Compound	Symmetry	Case	Theory	Remark	Result
Ca5MgS6	C2/m	-	r²SCAN	doubtful	mean electron mass 0.43 m_e
tetragonal Ba2Cu4GeSb3	P-4m2, no. 115	neutral missing Cu atom (v_Cu) (site 3 of 3), supercell size: 30 atoms	AM05	-	density of states within about 0.4 eV of the Fermi level 0.376 states/eV per atom
tetragonal FeNi2	I4/mmm, no. 139	(110) surface, 7.0 Å slab	GGA-PBEsol	-	work function 4.79 eV
cubic BaNbO3	-	-	optB86b-vdW	doubtful	density of states within about 0.4 eV of the Fermi level 0.292 states/eV per atom
tetragonal Ru2CoAl3	P4/nmm, no. 129	-	HISS	-	density of states within about 0.4 eV of the Fermi level 0.325 states/eV per atom
trigonal In3As2Sb	P-3m1, no. 164	-	HSE12s	-	density of states within about 0.4 eV of the Fermi level 0.414 states/eV per atom
PbSnS3	Pnma	(010) surface, 3.9 Å film	GGA-PBEsol	-	surface energy 0.22 J/m2
CaCu2O3	Pmmn	Sc substituting for Cu, 25% Sc	r²SCAN	-	lattice constant a 4.125 Å; lattice constant c 3.499 Å; mean distance from the doped site to its 4 nearest neighbours 2.064 Å; change in volume per atom 3.570 %
tetragonal LaNiRuGe2	I-4m2, no. 119	-	vdW-DF-C09	-	density of states within about 0.4 eV of the Fermi level 0.669 states/eV per atom
Zr4NiS8	C2/m	neutral S vacancy (site 3 of 3), 26-atom cell, from the pure elements	GGA-PBEsol	-	defect formation energy 3.33 eV
tetragonal NbWMo2	P4/mmm, no. 123	neutral missing Nb atom (v_Nb), 32-atom supercell, referenced to the pure elements	PET-MAD-S 1.6 (machine-learned potential)	-	defect formation energy 4.11 eV
trigonal In2GaNSb2	P3m1, no. 156	(11-20) surface, 8.2 Å slab	GGA-PBEsol	-	electron affinity 4.38 eV
tetragonal Sr2IrPt3Al4	P-4m2, no. 115	neutral native Ir interstitial (Ir_i), supercell size: 30 atoms	r2SCAN+SOC	doubtful: a label or description may not fit the structure that was computed	density of states within about 0.4 eV of the Fermi level 0.395 states/eV per atom
monoclinic BaSnNb2O8	C2/m, no. 12	(110) surface, 10.0 Å slab	HSE	-	calculated band gap 5.43 eV
orthorhombic V2Cr2GaSe8	Imm2, no. 44	(110) surface, 5.0 Å slab	HSEsol	-	largest spin moment on one atom 3.155 μB
orthorhombic AuGa	Pnma, no. 62	Zn dopant on a Ga site (Zn_Ga), 1 in every 16 substituted	WC	-	density of states within about 0.4 eV of the Fermi level 0.264 states/eV per atom
CdSn3Se4	R-3m	(10-10) surface, 4.8 Å film	HSE	doubtful: the cells may differ in a second way, such as a distortion that only some of them made, so their differences needn't come from the stated change	calculated smallest direct gap 0.817 eV
BaAl2Sn2	I4/mmm	(100) surface, 9.3 Å film	PET-OMat-S (machine-learned potential)	-	surface energy 0.46 J/m2
tetragonal Sc4ZrPd5	P4/mmm, no. 123	-	HSE	-	density of states within about 0.4 eV of the Fermi level 0.585 states/eV per atom
cubic NbPtCu4	F-43m, no. 216	Au dopant on a Cu site (Au_Cu), 1 in every 16 substituted	r2SCAN+SOC	-	density of states within about 0.4 eV of the Fermi level 0.472 states/eV per atom
monoclinic Ta2RuSi2	C2/m, no. 12	-	r²SCAN	-	lattice constant a 9.804 Å; lattice constant b 3.836 Å; lattice constant c 9.066 Å
monoclinic SbS2	C2/m, no. 12	2D form, 1-layer	evGW0@PBEsol	-	calculated smallest direct gap 2.926 eV
monoclinic Ga2AlAsSb2	Pm, no. 6	-	r²SCAN	-	lattice constant a 7.344 Å; lattice constant b 4.238 Å; lattice constant c 10.36 Å
Mg4MnPd5	P4/mmm	(110) surface, 6.4 Å film	r2SCAN+rVV10	not the ground state	spin polarisation near the Fermi level -7.01 %; largest spin moment on one atom 4.388 μB